MACE-MPA-0 (machine-learned potential) predicts that Zr₂InC MAX phase has a Hill shear modulus of 71.75 GPa, an E_VRH of 180.9 GPa, an elastic constant C11 of 226.3 GPa, an elastic constant C12 of 86.09 GPa, an elastic constant C13 of 72.16 GPa and an elastic constant C33 of 221.4 GPa.
PET-MAD-S 1.6 (machine-learned potential) gives TaNbC₂ (tantalum niobium carbide) (Pm, no. 6) a Hill shear modulus of 127.2 GPa, an E_VRH of 323.4 GPa, a highest Gamma-point phonon wavenumber of the calculated cell of 597.5 1/cm, a configurational energy (P2/m ordering taken as zero) of 1.896 meV atom⁻¹, a VRH Poisson's ratio of 0.271 and a polycrystalline longitudinal sound velocity of 6.064 km s⁻¹.
MACE-MPA-0 (machine-learned potential) predicts that SbGaO3 (Cm) has a Hill shear modulus of 30.31 GPa, an E_VRH of 78.83 GPa, a VRH Poisson's ratio of 0.300, a polycrystalline longitudinal sound velocity of 4.319 km s⁻¹, a polycrystalline transverse sound velocity of 2.307 km s⁻¹ and a Debye temperature from elastic wave velocities of 318.6 K.
EAM (force field) gives Ti₆CoPd intermetallic (I4/mmm, no. 139) a Hill shear modulus of 29.33 GPa, an E_VRH of 81.69 GPa, an elastic constant C11 of 201.0 GPa, an elastic constant C12 of 53.11 GPa, an elastic constant C13 of 125.1 GPa and an elastic constant C33 of 133.4 GPa.
SevenNet-0 (machine-learned potential) predicts that Cd₂HgZnS₄ (cadmium mercury zinc sulfide) (P1, no. 1) has a Hill shear modulus of 16.80 GPa, an E_VRH of 45.65 GPa, a highest Gamma-point phonon wavenumber of the calculated cell of 281.9 1/cm, a total energy minus that of the Pm configuration in which 62% of pairs are unlike of -0.456 meV atom⁻¹, a VRH Poisson's ratio of 0.358 and a polycrystalline longitudinal sound velocity of 3.841 km s⁻¹.
MACE-MPA-0 (machine-learned potential) gives Zr₂Pd₇ intermetallic (C2/m, no. 12) a Hill shear modulus of 46.57 GPa, an E_VRH of 127.4 GPa, a VRH Poisson's ratio of 0.367, a polycrystalline longitudinal sound velocity of 4.703 km s⁻¹, a polycrystalline transverse sound velocity of 2.152 km s⁻¹ and a Debye temperature from elastic wave velocities of 280.8 K.
PET-OMat-S (machine-learned potential) predicts that Ag₂CuSn intermetallic (P4/mmm, no. 123) has a Hill shear modulus of 17.92 GPa, an E_VRH of 50.03 GPa, an elastic constant C11 of 102.2 GPa, an elastic constant C12 of 89.58 GPa, an elastic constant C13 of 66.03 GPa and an elastic constant C33 of 88.98 GPa.
PET-OMat-S (machine-learned potential) gives MgZn₂Hg₂Te₅ (magnesium zinc mercury telluride) (Cm, no. 8) a Hill shear modulus of 16.03 GPa, an E_VRH of 41.95 GPa, a VRH Poisson's ratio of 0.308, a polycrystalline longitudinal sound velocity of 3.115 km s⁻¹, a polycrystalline transverse sound velocity of 1.641 km s⁻¹ and a Debye temperature from elastic wave velocities of 169.8 K.